Computed values

compound  functional  remark  result
melt-quenched amorphous SiYAlOxNy (Si:Y:Al = 37:36:27, O:N = 80:20)  HSE06  a learned potential made the glass  calculated gap with tail states 4.45 eV
melt-quenched amorphous SiAlOxNy (Si:Al = 71:29, O:N = 80:20)  r2SCAN with HSE06's shift  a learned potential made the glass  calculated Tauc gap 5.89 eV; refractive index at 633 nm 1.604
melt-quenched amorphous Zn₀.₄₄Ge₀.₃W₀.₂In₀.₀₆O₁.₇₃  r2SCAN with HSE06's shift  a learned potential made the glass  calculated Tauc gap 4.12 eV; refractive index at 633 nm 1.899
melt-quenched amorphous SiAlBOxNy (Si:Al:B = 45:35:20, O:N = 70:30)  r2SCAN  a learned potential made the glass  static dielectric constant 6.48
a-Co₇₇P₂₃  r2SCAN  a learned potential made the glass  density 8.002 g/cm³; mean coordination 11.8; mean bond length 2.465 Å; formation energy -0.133 eV/atom
melt-quenched amorphous Ge₃₆Se₅₅Sn₉  r2SCAN+rVV10  a learned potential made the glass  density 4.804 g/cm³; Young's modulus 23.2 GPa; mean coordination 2.88; mean bond length 2.517 Å; formation energy -0.197 eV/atom
melt-quenched amorphous Ge₁₃.₅S₂₅.₆Sb₂₄Se₃₆.₉  a learned potential  -  density 4.215 g/cm³; number density 33.24 atoms/nm³; mean coordination 2.576
melt-quenched amorphous Si–N–H (49 at.% Si, 18 at.% N and 33 at.% H, density 2.027 g/cm³)  r2SCAN with HSE06's shift  a learned potential made the glass; this method failed a lab check: refractive index  refractive index at 633 nm 2.877